DFT-LDA predicts that Si substituting for Ga in KGaSb4 [Pnma] (1 in 8) (remark: doubtful: it includes the strain energy of another functional's geometry) has a substitution energy of 0.64 eV. DFT (PBEsol) gives Co2PtNi2Al5 [P4/mmm] a lowest optical phonon at the zone centre (negative if imaginary) of 64.95 cm⁻¹. HISS gives the (110) facet of antifluorite Mg2Ge (9.0 Å thick film) a calculated smallest direct gap of 0.959 eV. In experiments on bulk Mg2Ge (antifluorite, Fm-3m), the smallest direct gap is 1.64 eV (E0 transition at k = 0, tentative assignment, electroreflectance). r²SCAN+D3(BJ) gives the (001) facet of LaZrCu [Cmcm] (4.9 Å thick film) a work function of 3.04 eV. BEEF-vdW predicts that the neutral point defect Va(Sn) (site 2 of 4) in In3Sn5 [Pmmm] (periodic cell with 32 atoms) has a density of states within about 0.4 eV of the Fermi level of 0.533 states/eV per atom. vdW-DF3-opt2 gives the (100) surface of W7Ag [Cmmm] (7.9 Å film) a density of states within about 0.2 eV of the Fermi level of 0.772 states/eV per atom. r²SCAN-L gives Mg2Pd4In3 [P-3m1] a density of states within about 0.4 eV of the Fermi level of 0.371 states/eV per atom. r²SCAN+D3(BJ) predicts that the (10-10) facet of AgAlS2 [R-3m] (10.1 Å thick film) (remark: doubtful: the gap is so narrow that the bands may be crossed or inverted) has a calculated band gap of 0.04 eV. When bulk AgAlS2 (chalcopyrite, I-42d) is measured, the band gap is 3.13 eV. SevenNet-0 (machine-learned potential) gives the (001) facet of Cr2Al3 [P4_132] (11.3 Å thick film) a surface energy of 1.65 J/m2. DFT (PBEsol) predicts that the point defect Sn(Al) in Y3AlC3 [Pmma] (1/4 substitution) has a density of states within about 0.4 eV of the Fermi level of 0.308 states/eV per atom. r²SCAN+D3(BJ)+SOC predicts that Sc6BiSb2Se3 [C2/m] has a volume of 22.6 Å³/atom. r2SCAN meta-GGA predicts that Ag3Sn [P6_3/mmc] has a bulk modulus of 88 GPa. MS0 predicts that Na substituting for Y in A-type Y2O3 [P-3m1] (1 in 18) (remark: doubtful: it includes the strain energy of another functional's geometry) has a substitution energy of 8.85 eV. DFT (PBEsol) predicts that the (010) surface of GeS2 [Fdd2] (15.0 Å film) has a surface energy of 0.27 J/m2. DFT (PBEsol) predicts that FrNaH2 [P4/nmm] has a volume of 22.5 Å³/atom. HSE06 hybrid DFT gives the neutral point defect Ge(Ga) (5-fold site) in Ba2CuGa3Ge4 [P-4m2] (periodic cell with 30 atoms) a density of states within about 0.4 eV of the Fermi level of 0.262 states/eV per atom.